## WMnFeZn (space group #216)
DFT-r2SCAN results
DOS near E_F (about ±0.2 eV): 0.407 states/eV per atom
average v_F: 2.830 10⁵ m/s
spin polarization around the Fermi energy: -6.07 %
highest spin moment of any atom: 3.340 μ_B

## Ir₃Ge (space group #221)
rVV10 results
DOS near E_F (about ±0.2 eV): 1.138 states/eV per atom
average v_F: 2.545 10⁵ m/s
arithmetic mean of the Voigt and Reuss shear moduli: 103.8 GPa
VRH Young's modulus: 273.3 GPa
C11: 340.4 GPa
C12: 203.0 GPa

## A15 V3Ge (space group Pm-3n), +3.38% shear strain between [001] and [110]
OFR2 results
DOS near E_F (about ±0.2 eV): 1.421 states/eV per atom

## TiIrCuAl5 (space group P3m1), +2% biaxial strain in the (0001) plane
DFT-r2SCAN results
DOS near E_F (about ±0.2 eV): 0.501 states/eV per atom
elastic strain energy: 7.871 meV per atom
⟨σ_∥⟩ (tension positive): 3.711 GPa

## SrMgCdSi₂ (space group #131)
DFT (LDA) results
DOS near E_F (about ±0.2 eV): 0.339 states/eV per atom

## Ru2Ni3Al3Si2 (space group Amm2)
DFT (LDA) results
DOS near E_F (about ±0.2 eV): 0.299 states/eV per atom

## Ba₃Al₂In₄ (space group #12)
DFT (LDA) results
DOS near E_F (about ±0.2 eV): 0.532 states/eV per atom

## CoPtTi₂Si₄ (space group #6), in the unit cell of CoPtNi₂Si₄
DFT-PBEsol results
DOS near E_F (about ±0.2 eV): 0.607 states/eV per atom

## Au₂Ag₆Bi (space group #71)
DFT (LDA) results
remark: doubtful
DOS near E_F (about ±0.2 eV): 0.266 states/eV per atom

## Y₂OsPt₃Si₄ (space group #115), (001) biaxial strain, ε = -2.4%
DFT-HSE06 results
DOS near E_F (about ±0.2 eV): 0.263 states/eV per atom
elastic strain energy: 17.11 meV per atom
⟨σ_∥⟩ (tension positive): -6.794 GPa

## Ta₄Pt₅Pd (space group #123), +4.5% strain applied along the [100] axis
DFT-HSE06 results
DOS near E_F (about ±0.2 eV): 0.566 states/eV per atom
applied uniaxial stress (σ > 0 for tension): 11.89 GPa

## Au₂InBi (space group #123), -2.25% strain applied along the [100] axis
HSEsol results
remark: doubtful: the k-mesh, or the interpolation on it, may be too coarse
DOS near E_F (about ±0.2 eV): 0.400 states/eV per atom
average v_F: 10.04 10⁵ m/s
elastic strain energy: -2.208 meV per atom
applied uniaxial stress (σ > 0 for tension): 1.126 GPa

## Ta₂MnIn (space group #123), in the unit cell of Hf₂MnIn
SCAN results
DOS near E_F (about ±0.2 eV): 0.937 states/eV per atom
average v_F: 3.026 10⁵ m/s

## Sc2CuO4 (space group I4/mmm)
DFT-r2SCAN results
DOS near E_F (about ±0.2 eV): 0.088 states/eV per atom
C11: 397.7 GPa
C12: 222.0 GPa
C13: 39.53 GPa
C33: 316.6 GPa
C44: -4.45 GPa

## Zr₅TaSi₄ (space group #83), (001) biaxial strain, ε = +1.2%
BEEF-vdW results
DOS near E_F (about ±0.2 eV): 0.651 states/eV per atom

## Ru₂TiNiAl₄ (space group #99)
LAK results
DOS near E_F (about ±0.2 eV): 0.507 states/eV per atom

## Nb2MoCo (space group P4/mmm)
DFT-r2SCAN results
DOS near E_F (about ±0.2 eV): 0.577 states/eV per atom
average v_F: 3.972 10⁵ m/s
spin polarization around the Fermi energy: 50.54 %
highest spin moment of any atom: 1.581 μ_B

## CoNi₂Ga (space group #123)
DFT (LDA) results
DOS near E_F (about ±0.2 eV): 1.026 states/eV per atom
average v_F: 2.164 10⁵ m/s
spin polarization around the Fermi energy: -71.65 %
highest spin moment of any atom: 1.228 μ_B

## HfPd6Sn (space group P4/mmm), on the lattice of HfRh6Sn
vdW-DF2 results
DOS near E_F (about ±0.2 eV): 0.181 states/eV per atom

## Ni3Pd2Cu (space group P-3m1), at 3 GPa
r²SCAN+SOC results
DOS near E_F (about ±0.2 eV): 0.727 states/eV per atom
highest spin moment of any atom: 0.973 μ_B
maximum absolute local orbital moment: 0.063 μ_B

## FeCo₃Cd₄ (space group #123)
WC results
DOS near E_F (about ±0.2 eV): 1.583 states/eV per atom
spin polarization around the Fermi energy: -79.86 %
highest spin moment of any atom: 2.525 μ_B

## Nb₂ZnAl₃ (space group #166)
WC results
DOS near E_F (about ±0.2 eV): 0.292 states/eV per atom

## LuNb₂Al₄ (space group #139), (001) biaxial strain, ε = +1%
DFT-HSE06 results
DOS near E_F (about ±0.2 eV): 0.327 states/eV per atom
elastic strain energy: 3.153 meV per atom
⟨σ_∥⟩ (tension positive): 2.716 GPa

## Mo2Au (space group I4/mmm), at 15 GPa
DFT-PBEsol results
DOS near E_F (about ±0.2 eV): 0.706 states/eV per atom
average v_F: 5.758 10⁵ m/s